Simulation summary

With ωB97X-D3(BJ), we obtain for the protonolysis reaction ReF$_6$ + CH$_3$CH(CH$_3$)OH → Re(CH$_3$CH(CH$_3$)O)F$_5$ + HF in the gas phase a length of the new rhenium–oxygen bond in the first reaction product of 1.77 Å, a Mayer bond order of the new Re-O bond in the first product of 1.41, a net atomic charge of Re in the first product by Hirshfeld partitioning of 0.85 e, a H-F distance (new bond, second product) of 0.93 Å and a BO_Mayer(H–F) of the new bond in product 2 of 0.97.